Calculated properties

LiMnSeTe (Cm) (-1.5% [100] uniaxial strain) was studied in DFT-PBE, where its density of electronic states g(E) within roughly 0.4 eV on either side of the Fermi level equals 0.247 states/eV per atom and its largest local magnetic moment (spin contribution) equals 4.297 Bohr magnetons.
Ba2LaCu3O7 (Pmmm) ((001) in-plane biaxial strain of +1.6%) was studied in WC (remark: doubtful), where its density of electronic states g(E) within roughly 0.4 eV on either side of the Fermi level equals 0.391 states/eV per atom.
Sr5Al9 (R-3m) ((0001) in-plane biaxial strain of +1%) was studied in vdW-DF2, where its density of electronic states g(E) within roughly 0.4 eV on either side of the Fermi level equals 0.448 states/eV per atom.
Within DFT-PBE, Hf5ZrN6 (C2/m) is found to have a density of electronic states g(E) within roughly 0.4 eV on either side of the Fermi level of 0.294 states/eV per atom.
Ti4V3MoN4 (Pmm2) was studied in DFT-PBEsol, where its density of electronic states g(E) within roughly 0.4 eV on either side of the Fermi level equals 0.679 states/eV per atom.
Nb3W3C5 (Cm) ((001) in-plane biaxial strain of +1.6%) was studied in DFT-r2SCAN, where its density of electronic states g(E) within roughly 0.4 eV on either side of the Fermi level equals 0.384 states/eV per atom, its E(ε) − E(0) equals 8.234 meV/atom and its mean in-plane normal stress in the tension-positive convention equals 7.083 GPa.
Co3S4 (Fd-3m) ((110) in-plane biaxial strain of -0.75%) was studied in DFT-PBE, where its density of electronic states g(E) within roughly 0.4 eV on either side of the Fermi level equals 0.653 states/eV per atom, its E(ε) − E(0) equals 1.062 meV/atom and its mean in-plane normal stress in the tension-positive convention equals -1.520 GPa.
Within PW91, Co3NiSi8 (Cmmm) is found to have a density of electronic states g(E) within roughly 0.4 eV on either side of the Fermi level of 0.291 states/eV per atom.
In the lab, Fe (γ (fcc)) shows an ordered moment of 0.7 μB (for Fe, precipitates in fcc copper, 1.5-4.6 K, neutron diffraction). Within DFT (LDA), Fe (I4/mmm) (remark: doubtful) is found to have a density of electronic states g(E) within roughly 0.4 eV on either side of the Fermi level of 1.583 states/eV per atom and a largest local magnetic moment (spin contribution) of 0.001 Bohr magnetons.
hexagonal Ti5Si3 was studied in DFT-PBE, where its density of electronic states g(E) within roughly 0.4 eV on either side of the Fermi level equals 0.729 states/eV per atom.
IrIn6Ge2O8 (Fm-3m) was studied in SCAN (remark: doubtful), where its density of electronic states g(E) within roughly 0.4 eV on either side of the Fermi level equals 0.119 states/eV per atom.
Within PBE+D3, Al3B5N8 (P3m1) is found to have a density of electronic states g(E) within roughly 0.4 eV on either side of the Fermi level of 0.170 states/eV per atom.
Hf2Ti4C3N3 (Cm) was studied in DFT-r2SCAN, where its density of electronic states g(E) within roughly 0.4 eV on either side of the Fermi level equals 0.298 states/eV per atom.
Within DFT-PBEsol, Mo4Hf4CN7 (Amm2) (under an applied pressure of 5 GPa) is found to have a density of electronic states g(E) within roughly 0.4 eV on either side of the Fermi level of 0.427 states/eV per atom.
Al (I4/mmm) was studied in DFT (LDA), where its density of electronic states g(E) within roughly 0.4 eV on either side of the Fermi level equals 0.385 states/eV per atom and its largest normal-mode wavenumber at the simulation cell's Brillouin-zone center equals 361.6 cm-1.
Within GFN1-xTB (tight binding), ordered Si3.5Ge1.5C2 (Imm2) ((001) in-plane biaxial strain of +1.5%) is found to have a density of electronic states g(E) within roughly 0.4 eV on either side of the Fermi level of 0.113 states/eV per atom.
Within DFT-PBE, CoCu5Sn6 (P-3m1) (+2% uniaxial strain along [1-100]) is found to have a density of electronic states g(E) within roughly 0.4 eV on either side of the Fermi level of 0.466 states/eV per atom, an E(ε) − E(0) of 1.654 meV/atom and a tension-positive uniaxial stress of 1.412 GPa.
Within rev-vdW-DF2, Ta5VN6 (P-6) (+0.5% uniaxial strain along [1-100]) is found to have a density of electronic states g(E) within roughly 0.4 eV on either side of the Fermi level of 0.176 states/eV per atom.
Within DFT-PBEsol, FePt2Ni (Cmmm) (+1% biaxial strain in the (001) plane) is found to have a density of electronic states g(E) within roughly 0.4 eV on either side of the Fermi level of 1.192 states/eV per atom, a largest local magnetic moment (spin contribution) of 2.961 Bohr magnetons, an E(ε) − E(0) of 3.385 meV/atom and a mean in-plane normal stress in the tension-positive convention of 4.199 GPa.
ordered W0.5Mo0.5TaS4 (P3m1) (under an applied pressure of 1 GPa) was studied in rev-vdW-DF2 (remark: doubtful), where its density of electronic states g(E) within roughly 0.4 eV on either side of the Fermi level equals 0.316 states/eV per atom.
Within DFT-PBEsol, ordered ZnGa1.75Al0.25 (Amm2) (in the Au4Ga7Al lattice) is found to have a density of electronic states g(E) within roughly 0.4 eV on either side of the Fermi level of 0.343 states/eV per atom.
Sc2Ge2Te5 (P-3m1) (P-3m1 ordering, 0% unlike pairs) was studied in DFT-r2SCAN, where its density of electronic states g(E) within roughly 0.4 eV on either side of the Fermi level equals 0.474 states/eV per atom.
Zr2NbSnTe8 (P2/m) was studied in DFT-PBE, where its density of electronic states g(E) within roughly 0.4 eV on either side of the Fermi level equals 0.444 states/eV per atom.
Ti8Al4CN3 (P-3m1) (-0.75% biaxial strain in the (10-10) plane) was studied in DFT-PBE, where its density of electronic states g(E) within roughly 0.4 eV on either side of the Fermi level equals 0.446 states/eV per atom, its E(ε) − E(0) equals 1.695 meV/atom and its mean in-plane normal stress in the tension-positive convention equals -2.645 GPa.